{"compound": "intermetallic Zr₃Au₂Al", "space_group": "Fd3̄m, cubic", "system": "r2SCAN structure", "method": "r²SCAN", "ρ₀ × λ, isotropic constant electron mean free path [×10⁻¹⁶ Ω m²]": 30.0}
{"compound": "MgNiGe (magnesium nickel germanide)", "space_group": "Pnma, orthorhombic", "system": "r2SCAN structure, axes b < a < c", "method": "LAK", "(ρ₀λ)_a, constant mean free path [×10⁻¹⁶ Ω m²]": 21.3, "b-axis ρ₀λ figure of merit in the constant-mean-free-path approximation [×10⁻¹⁶ Ω m²]": 10.1, "(ρ₀λ)_c, constant mean free path [×10⁻¹⁶ Ω m²]": 15.5, "product of bulk resistivity and electron mean free path ρ_0λ (constant λ, conductivity averaged over directions) [×10⁻¹⁶ Ω m²]": 14.3}
{"compound": "ordered Mg₀.₇₅Hg₀.₂₅", "space_group": "P6₃/mmc, hexagonal", "system": "r2SCAN structure", "method": "LAK", "(ρ₀λ)_a, constant mean free path [×10⁻¹⁶ Ω m²]": 17.2, "(ρ₀λ)_c, constant mean free path [×10⁻¹⁶ Ω m²]": 23.9, "product of bulk resistivity and electron mean free path ρ_0λ (constant λ, conductivity averaged over directions) [×10⁻¹⁶ Ω m²]": 18.9}
{"compound": "CsCl-type ScZn", "system": "r2SCAN structure", "method": "r²SCAN", "ρ₀ × λ, isotropic constant electron mean free path [×10⁻¹⁶ Ω m²]": 10.6}
{"compound": "D019 MoRh₃", "space_group": "P6₃/mmc, hexagonal", "method": "LAK", "remark": "not checked against measurements", "(ρ₀λ)_a, constant mean free path [×10⁻¹⁶ Ω m²]": 9.86, "(ρ₀λ)_c, constant mean free path [×10⁻¹⁶ Ω m²]": 7.61, "orientation-averaged ρ₀λ figure of merit in the constant-mean-free-path approximation [×10⁻¹⁶ Ω m²]": 8.97}
{"compound": "Ni₂Zn₃Si (nickel zinc silicide)", "space_group": "Fd3̄m, cubic", "system": "r2SCAN structure", "method": "r²SCAN", "ρ₀ × λ, isotropic constant electron mean free path [×10⁻¹⁶ Ω m²]": 12.8}
{"compound": "Ca5Ir", "space_group": "Pnma", "system": "r2SCAN structure, axes c < a < b", "method": "LAK", "(ρ₀λ)_a, constant mean free path [×10⁻¹⁶ Ω m²]": 28.9, "b-axis ρ₀λ figure of merit in the constant-mean-free-path approximation [×10⁻¹⁶ Ω m²]": 31.3, "(ρ₀λ)_c, constant mean free path [×10⁻¹⁶ Ω m²]": 29.4, "product of bulk resistivity and electron mean free path ρ_0λ (constant λ, conductivity averaged over directions) [×10⁻¹⁶ Ω m²]": 29.8}
{"compound": "intermetallic Pd₂In", "space_group": "Pnma, orthorhombic", "system": "r2SCAN structure, axes b < a < c", "method": "r2SCAN with spin–orbit coupling", "(ρ₀λ)_a, constant mean free path [×10⁻¹⁶ Ω m²]": 22.9, "b-axis ρ₀λ figure of merit in the constant-mean-free-path approximation [×10⁻¹⁶ Ω m²]": 11.2, "(ρ₀λ)_c, constant mean free path [×10⁻¹⁶ Ω m²]": 10.2, "product of bulk resistivity and electron mean free path ρ_0λ (constant λ, conductivity averaged over directions) [×10⁻¹⁶ Ω m²]": 13.0}
{"compound": "intermetallic Ni₃Sn₄", "space_group": "C2/m, monoclinic", "system": "r2SCAN structure, axes b < c < a", "method": "HSE", "product of bulk resistivity and electron mean free path ρ_0λ (constant λ, conductivity averaged over directions) [×10⁻¹⁶ Ω m²]": 13.9}
{"compound": "TiRuGe (titanium ruthenium germanide)", "space_group": "Ima2, orthorhombic", "system": "r2SCAN structure, axes c < a < b", "method": "LAK", "(ρ₀λ)_a, constant mean free path [×10⁻¹⁶ Ω m²]": 25.0, "b-axis ρ₀λ figure of merit in the constant-mean-free-path approximation [×10⁻¹⁶ Ω m²]": 88.0, "(ρ₀λ)_c, constant mean free path [×10⁻¹⁶ Ω m²]": 60.1, "product of bulk resistivity and electron mean free path ρ_0λ (constant λ, conductivity averaged over directions) [×10⁻¹⁶ Ω m²]": 44.2}
{"compound": "MnP-type AsMo", "system": "r2SCAN structure, axes b < a < c", "method": "HSE", "(ρ₀λ)_a, constant mean free path [×10⁻¹⁶ Ω m²]": 16.8, "b-axis ρ₀λ figure of merit in the constant-mean-free-path approximation [×10⁻¹⁶ Ω m²]": 19.3, "(ρ₀λ)_c, constant mean free path [×10⁻¹⁶ Ω m²]": 31.8, "product of bulk resistivity and electron mean free path ρ_0λ (constant λ, conductivity averaged over directions) [×10⁻¹⁶ Ω m²]": 21.0}
{"compound": "La2MgCu2", "space_group": "P4/mbm", "system": "r2SCAN structure", "method": "r²SCAN", "(ρ₀λ)_a, constant mean free path [×10⁻¹⁶ Ω m²]": 16.4, "(ρ₀λ)_c, constant mean free path [×10⁻¹⁶ Ω m²]": 15.4, "product of bulk resistivity and electron mean free path ρ_0λ (constant λ, conductivity averaged over directions) [×10⁻¹⁶ Ω m²]": 16.1}